Computed values

| Compound | Space group | Case | experimental value | Theory | Result |
|---|---|---|---|---|---|
| HfFe3B2 | P6/mmm | - | - | r2SCAN | density 9.64 g/cm³; energy above competing phases 218 meV/atom; cohesive energy 5.77 eV/atom; states at Fermi level 0.50 per eV per atom |
| RuSeS | P2$_1$3, cubic | - | - | r2SCAN | density 7.21 g/cm³; energy above competing phases 18 meV/atom; cohesive energy 4.52 eV/atom |
| MnFeP | Pm, monoclinic | - | - | r2SCAN | density 6.59 g/cm³; energy above competing phases 165 meV/atom; cohesive energy 4.13 eV/atom; states at Fermi level 0.53 per eV per atom |
| TaSe$_2$ | P6$_3$/mmc, hexagonal | - | density = 8.66 g/cm³ (2H) | PBE | density 7.53 g/cm³; cohesive energy 5.28 eV/atom; states at Fermi level 0.90 per eV per atom |
| LuNiGa | Pnma, orthorhombic | - | - | r2SCAN | density 10.01 g/cm³; energy above competing phases -36 meV/atom; cohesive energy 4.61 eV/atom; states at Fermi level 0.54 per eV per atom |
| Sr(OH)$_2$·H$_2$O | Cm, monoclinic | - | - | r2SCAN+rVV10 | density 3.32 g/cm³; energy above competing phases 41 meV/atom; cohesive energy 4.12 eV/atom |
| Li$_3$FeCr$_3$O$_8$ | C2/m, monoclinic | - | - | r2SCAN+U | density 4.24 g/cm³; energy above competing phases 60 meV/atom |
| BiAl3O6 | #147 | - | - | r2SCAN+rVV10 | density 5.65 g/cm³; energy above competing phases 74 meV/atom; cohesive energy 5.89 eV/atom |
| MnTiO$_3$ | R3c, rhombohedral | - | density = 4.68 g/cm³ (LiNbO3 structure (MnTiO3-II)) | r2SCAN | density 4.70 g/cm³; energy above competing phases 37 meV/atom; cohesive energy 6.08 eV/atom |
| GeSi$_2$O$_6$ | Fdd2, orthorhombic | - | - | r2SCAN | density 2.76 g/cm³; cohesive energy 5.91 eV/atom |
| V$_2$NiB$_2$H | P4/mbm, tetragonal | - | - | r2SCAN | density 6.34 g/cm³; energy above competing phases 69 meV/atom; cohesive energy 5.33 eV/atom; states at Fermi level 0.43 per eV per atom |
| Cs$_2$ZrF$_6$ | P-3m1, trigonal | - | - | r2SCAN | density 4.43 g/cm³; energy above competing phases -36 meV/atom; cohesive energy 5.06 eV/atom |
| Rb$_2$MnF$_5$ | I4mm, tetragonal | - | - | r2SCAN+U | density 3.47 g/cm³; energy above competing phases 82 meV/atom |
| S$_4$I | P2/c, monoclinic | - | - | r2SCAN+D4 | density 2.75 g/cm³; energy above competing phases 15 meV/atom |
| LiFeGe | Cmcm | no spin | - | r2SCAN | density 6.25 g/cm³; cohesive energy 3.24 eV/atom; states at Fermi level 0.468 per eV per atom |
| CsGaCl4 | I-4 | - | - | r2SCAN+rVV10 | density 3.25 g/cm³; energy above competing phases -75 meV/atom; cohesive energy 3.36 eV/atom |